Task: estimate the ωB97X-D3(BJ) result for the reactant complex of the gas-phase oxidative addition Rh(acac) + NH3 → RhH(acac)(NH2) (triplet; acac: acetylacetonate) (remark: a ground state's spin is unsure).
Answer: entropy at 298 K and 1 bar relative to the separated reactants -135.2 J/(mol K)

Task: estimate the ωB97M-V/SMD//B3LYP-D4 result for the aqueous reaction in which ethaneperoxoic acid oxidizes GeF$_3$-H at its Ge–H bond (microsolvated by 3 additional H2O, c(etchant) = 1 mol/L, oxidation in multiple steps) (remark: this method missed its lab check; probably too high, as this functional overestimates saddles with a long O-O bond; ωB97M-V's barriers for Ge and SiGe are far above those from measured etch rates).
Answer: Gibbs energy barrier at 25 °C (largest rise from the reactants or any minimum reached first) 108.2 kJ/mol, log10 of the Eyring rate per bond in s⁻¹ (25 °C, 1 mol/L of etchant) -6.2 and log10 of the second-order Eyring rate constant per bond in L mol⁻¹ s⁻¹ (25 °C, dilute limit) -6.2

Task: estimate the r²SCAN ΔSCF on r²SCAN+rVV10 geometries result for an O atom (in ClMoO2; bonded to Mo, and to La of the surface; accepting an H bond from O) of the adsorbed product of the step O-H* + MoO2Cl2 → O-MoO2Cl* + HCl on hydroxyl-covered hexagonal La$_2$O$_3$(0001) bearing 10.0 OH groups per square nanometer (areal coverage of 0.83 per square nanometer) (remark: its lab check passed, but had no case like this; one of several forms of this termination; the surface is metastable, as it has a lower form; the substrate's O line converged slowly; the product may have lower forms; a little less sure, as it converged slowly).
Answer: core-level O 1s binding-energy shift (relative to the substrate's own line) 2.17 eV and final-state (screening) part of the O 1s shift (relative to the substrate's own line) 0.15 eV

Q: What does optB88-vdW//rev-vdW-DF2 give for the H-transfer step from adsorbed CH$_2$CHCHCHO to the Ir(211) surface, CH$_2$CHCHCHO* → CH$_2$CHCHCO* + H* (remark: not checked against measurements)?
A: The reaction energy (each species adsorbed separately) is 0.04 eV.

Task: estimate the optB88-vdW//rev-vdW-DF2 result for the H-transfer step from adsorbed HCOO to the Rh(111) surface, HCOO* → CO$_2$* + H* (remark: not checked against measurements).
Answer: reaction energy (each species adsorbed separately) 0.20 eV

Task: estimate the HSE result for Si-doped wurtzite AlN with Si on 18.8% of cation sites and charge-compensating vacancies on 6.25% of cation sites (unstressed single-domain crystal, disorder represented by a single Al$_{36}$Si$_9$N$_{48}$ quasirandom cell) (remark: not checked against measurements).
Answer: elastic constant C11 380 GPa, elastic constant C12 129 GPa, elastic constant C13 101 GPa, elastic constant C33 348 GPa and elastic constant C44 115 GPa

Task: estimate the r²SCAN with HSE06 band edges result for Mo on Y's site in rhombohedral YOF in R-3m (with the pure elements as reservoirs) (remark: not checked against measurements).
Answer: formation energy with Fermi level in mid gap 6.48 eV and most stable charge with Fermi level in mid gap 1 e

Task: estimate the vdW-DF2 result for SiCl$_3$ on an otherwise clean Cu(111) surface (associative (non-dissociative) adsorption at 1.14 nm⁻²).
Answer: shortest bond from adsorbate Si to surface Cu 2.33 Å